| crystal | space group | system | functional | result |
|---|---|---|---|---|
| HgLi₂SiS₂Se₂ | Fmm2 | - | DFT-r2SCAN | calculated smallest direct gap 1.894 eV |
| BaP2O6 | C2/c | on the lattice of BaAs2O6 | DFT-PBEsol | hole mass (harmonic mean over directions) 2.741 m_e |
| Pb5ZnS3Te3 | P3m1 | on the lattice of Pb5CdS3Te3 | DFT-r2SCAN | onset of strong absorption (10 per μm) 1.638 eV; reflectance at 589 nm 50.43 %; refractive index at 589 nm 5.439; extinction coefficient at 589 nm 1.557; refractive index at 193 nm 1.178; extinction coefficient at 193 nm 1.766 |
| Al₃CuNi₄ | Pmmm | - | SG4 | volume 11.5 Å³ per atom |